DFT results

Calculations on antimony atoms randomly occupying copper lattice sites in cubic copper (No. 225) (2.9 per 100 lattice sites) with PBEsol yield a closest Sb···Sb contact of 2.97 Å, a d_min(Sb–Cu) of 2.51 Å and a closest Cu···Cu contact of 2.40 Å.